Computed values

Task: estimate the DFT-r2SCAN result for interstitial Co in 3C-SiC in F-43m (charge -1).
Answer: Co-C bond length (4 nearest C atoms) 2.00 Å, longitudinal force constant Φ_L(Co–C) for the 4 C atoms nearest to Co 10.2 eV/Å², Co-Si bond length (6 nearest Si atoms) 2.24 Å and longitudinal force constant Φ_L(Co–Si) for the 6 Si atoms nearest to Co 4.9 eV/Å²